Simulation summary

| Formula | Symmetry | Functional | Result | expt. |
|---|---|---|---|---|
| orthorhombic Ba2In2O5 | - | r2SCAN+rVV10 | splitting between the lowest and next conduction bands at the conduction band minimum 2.51 eV; closest approach in energy of the top valence band to the next lower band around the VBM 0.54 eV; lowest hole effective mass in any crystal direction 0.43 m_0; depth of the highest opposite-spin valence state below the valence band maximum 0.00 eV; splitting between the top two valence bands at the VBM 0.61 eV | - |
| PbAs2O6 | P-31m | r2SCAN+rVV10 | splitting between the lowest and next conduction bands at the conduction band minimum 2.24 eV; closest approach in energy of the top valence band to the next lower band around the VBM 1.42 eV; lowest hole effective mass in any crystal direction 0.39 m_0; effective hole mass mh* along the direction of largest mass 0.95 m_0; depth of the highest opposite-spin valence state below the valence band maximum 0.00 eV; splitting between the top two valence bands at the VBM 1.63 eV | - |
| Cu2CdSnTe4 | I-42m | r2SCAN+rVV10 | splitting between the lowest and next conduction bands at the conduction band minimum 1.61 eV; closest approach in energy of the top valence band to the next lower band around the VBM 0.00 eV; lowest hole effective mass in any crystal direction 0.54 m_0; effective hole mass mh* along the direction of largest mass 0.55 m_0; depth of the highest opposite-spin valence state below the valence band maximum 0.00 eV; splitting between the top two valence bands at the VBM 0.00 eV | - |
| GaN | - | r2SCAN+rVV10 | splitting between the lowest and next conduction bands at the conduction band minimum 2.50 eV; closest approach in energy of the top valence band to the next lower band around the VBM 0.00 eV; lowest hole effective mass in any crystal direction 1.40 m_0; effective hole mass mh* along the direction of largest mass 1.74 m_0; depth of the highest opposite-spin valence state below the valence band maximum 0.00 eV; splitting between the top two valence bands at the VBM 0.00 eV | hole mass 0.6 m_e (density-of-states) |
| Mg2Si5N8 | Cc | r2SCAN meta-GGA | splitting between the lowest and next conduction bands at the conduction band minimum 1.12 eV; closest approach in energy of the top valence band to the next lower band around the VBM 0.00 eV; lowest hole effective mass in any crystal direction 1.71 m_0; effective hole mass mh* along the direction of largest mass 11.5 m_0; depth of the highest opposite-spin valence state below the valence band maximum 0.00 eV; splitting between the top two valence bands at the VBM 0.06 eV | - |
| RbAu(SeO4)2 | C2/m | r2SCAN meta-GGA | splitting between the lowest and next conduction bands at the conduction band minimum 3.15 eV; closest approach in energy of the top valence band to the next lower band around the VBM 0.38 eV; lowest hole effective mass in any crystal direction 1.97 m_0; depth of the highest opposite-spin valence state below the valence band maximum 0.00 eV; splitting between the top two valence bands at the VBM 0.62 eV | - |
| Ca2SbH | P4/nmm | r2SCAN+rVV10 | splitting between the lowest and next conduction bands at the conduction band minimum 0.00 eV; closest approach in energy of the top valence band to the next lower band around the VBM 0.27 eV; lowest hole effective mass in any crystal direction 0.21 m_0; effective hole mass mh* along the direction of largest mass 0.98 m_0; depth of the highest opposite-spin valence state below the valence band maximum 0.00 eV; splitting between the top two valence bands at the VBM 0.36 eV | - |
| SrCeN2 | R-3m | r2SCAN meta-GGA | splitting between the lowest and next conduction bands at the conduction band minimum 0.42 eV; closest approach in energy of the top valence band to the next lower band around the VBM 0.00 eV; lowest hole effective mass in any crystal direction 1.04 m_0; effective hole mass mh* along the direction of largest mass 1.35 m_0; depth of the highest opposite-spin valence state below the valence band maximum 0.00 eV; splitting between the top two valence bands at the VBM 0.04 eV | - |